{"compound": "La3Rh2Pt7", "space_group": "C2/m", "system": "neutral Rh_i, vs. pure elements, 36 atoms/cell", "method": "PET-OMat-S (machine-learned potential)", "energy of formation [eV]": 2.0}
{"compound": "α-Hf", "system": "neutral N_i, vs. pure elements, 36 atoms/cell", "method": "PBEsol", "energy of formation [eV]": -4.3}
{"compound": "Hf2TaSe6", "system": "neutral Hf_Ta in a sheet, vs. pure elements, 36 atoms/cell", "method": "vdW-DF2", "remark": "doubtful: it includes the strain energy of another functional's geometry", "energy of formation [eV]": -1.8}
{"compound": "Sc4Al3N7", "space_group": "C2/m", "system": "neutral V_Al (site 2 of 2), vs. pure elements, 42 atoms/cell", "method": "r2SCAN", "energy of formation [eV]": 8.5}
{"compound": "K4Cu2AsSb", "space_group": "Amm2", "system": "neutral K_i, vs. pure elements, 32 atoms/cell", "method": "HSE06", "remark": "doubtful: it includes the strain energy of another functional's geometry", "energy of formation [eV]": 2.3}
{"compound": "In2Al4P5As", "space_group": "P3m1", "system": "neutral P vacancy (site 5 of 5), 48-atom cell, from the pure elements", "method": "MACE-MPA-0 (machine-learned potential)", "energy of formation [eV]": 1.8}
{"compound": "La2NiPtO6", "space_group": "P2_1/c", "system": "neutral V_La, vs. pure elements, 40 atoms/cell", "method": "r²SCAN+rVV10", "remark": "doubtful: it includes the strain energy of another functional's geometry", "energy of formation [eV]": 12.1}
{"compound": "Pt5Cu", "space_group": "P4/mmm", "system": "neutral V_Cu, supercell of 24 atoms, under platinum-rich conditions", "method": "PBEsol", "energy of formation [eV]": 1.4}
{"compound": "Mo6PtGa", "space_group": "Pm-3", "system": "neutral Ga_Mo, vs. pure elements, 32 atoms/cell", "method": "r2SCAN", "energy of formation [eV]": 0.7}
{"compound": "In3Ga5P7As", "space_group": "Pmm2", "system": "neutral In-on-P antisite (site 1 of 7), 32-atom cell, from the pure elements", "method": "MACE-MPA-0+D3(BJ) (machine-learned potential)", "energy of formation [eV]": 2.2}
{"compound": "HfZr2N2O3", "space_group": "Cm", "system": "neutral V_N (site 3 of 4), vs. pure elements, 32 atoms/cell", "method": "r2SCAN", "energy of formation [eV]": 4.7}
{"compound": "Mg2Cd3Zn3O8", "space_group": "Pm", "system": "neutral Mg interstitial, 32-atom cell, from the pure elements", "method": "SevenNet-l3i5 (machine-learned potential)", "energy of formation [eV]": -0.3}